Crystal	Space group	Method	Result
Ba3CuZn3	C2/m	r2SCAN	free-carrier plasma frequency 2.19 eV; √⟨v_F²⟩ 2.96 ×10⁵ m/s; electrical resistivity times electron MFP 32.9 ×10⁻¹⁶ Ω m²; ħω_p,min 1.83 eV; largest intraband plasma frequency 2.46 eV; ρλ along the most favorable axis 27.3 ×10⁻¹⁶ Ω m²
dravite (NaMg3Al6Si6O18(BO3)3(OH)4)	-	r2SCAN	EFG Vzz (Si) 1.60 ×10²¹ V/m²; electric field gradient asymmetry η at the silicon nucleus 0.87; EFG Vzz (B) 2.84 ×10²¹ V/m²; electric field gradient asymmetry η at the boron nucleus 0.29; size of the B NMR quadrupolar coupling CQ 2.79 MHz; highest pure quadrupole resonance frequency of boron 1.41 MHz
Nb3Cr3N	Fd-3m, No. 227	r2SCAN	logarithmic volume derivative of the magnetic moment 9.81; bulk modulus 215 GPa
K2BiPaO6	Fm-3m, No. 225	HSE06	calculated smallest direct band-gap energy Eg,dir 3.23 eV; calculated band gap including spin-orbit coupling 2.81 eV; calculated min. direct gap (incl. SOC) 3.29 eV
RuPtAl2	P4/mmm	r2SCAN	mean Bader basin volume V_Bader of Ru 21.4 Å3; mean Bader basin volume V_Bader of Pt 23.5 Å3; mean Bader basin volume V_Bader of Al 4.7 Å3
TlBi4F13	I-4, No. 82	r2SCAN	conduction-band effective mass 2.40 m_0
Ba2Pt3Ga	Pmm2, No. 25	r2SCAN	unscreened Drude plasma frequency ħω_p 3.23 eV; minimum principal-axis bare plasma energy ħω_p,min 2.56 eV; lowest plasmon energy 6.83 eV; total solar absorptance of an opaque surface 54 %; luminous transmittance T_lum for a 10 nm thin film 35 %; hyperbolic bandwidth 0.00 eV
BaTeSe	Imm2, No. 44	r²SCAN+rVV10	real permittivity ε′ at 633 nm 5.9; Im(ε) at 633 nm 1.7